Simulation summary

Formula  Space group  Case  Method  Seebeck coefficient α for a doping density of 1e+18/cm³ at 900 K [uV/K]  Seebeck coefficient α for a doping density of 1e+19/cm³ at 900 K [uV/K]  Seebeck coefficient α for a doping density of 1e+20/cm³ at 900 K [uV/K]  Seebeck coefficient α for a doping density of 1e+21/cm³ at 900 K [uV/K]
Ca5P8  C2/m  holes  HSE06 + SOC  708  510  316  144